VZrSi2 (space group Cmmm, orthorhombic); rVV10 (remark: doubtful: it includes the strain energy of another functional's geometry); E_f: -0.25 eV/atom
Co7Ru (space group Im-3m); DFT (LDA); E_f: 0.25 eV/atom
zinc phosphide (space group Ia-3, cubic); DFT-PBE; E_f: -0.18 eV/atom [measured: Zn3P2 (P42/nmc): formation enthalpy = -165.3 kJ/mol (298 K)]
PbSiGe2 (space group P3m1, trigonal); DFT-PBE; E_f: 0.26 eV/atom
beta-FeB (space group Pnma), spins ferromagnetic; DFT-PBE; E_f: -0.37 eV/atom [measured: FeB (orthorhombic, Pnma): formation enthalpy = -72.8 kJ/mol (298 K)]
Ga2AsBi (space group P-4m2, tetragonal); DFT-PBEsol; E_f: -0.08 eV/atom
MgZnO2 (space group Pmc21); DFT (LDA) (remark: doubtful: it includes the strain energy of another functional's geometry); E_f: -2.29 eV/atom
ordered Ge0.125Si0.875 (space group Pm, monoclinic); MACE-MPA-0 (machine-learned potential); E_f: 0.01 eV/atom
Ni5Pt3CoFe3 (space group Pmmm, orthorhombic); DFT-PBE (remark: doubtful: it includes the strain energy of another functional's geometry); E_f: -0.12 eV/atom
Pb2CGe (space group Cm); DFT-PBEsol; E_f: 0.92 eV/atom
Mo3WS8 (space group Imm2); rev-vdW-DF2; E_f: -1.02 eV/atom
TaNaN2 (space group R-3m, rhombohedral); DFT-PBEsol (remark: doubtful: it includes the strain energy of another functional's geometry); E_f: -0.96 eV/atom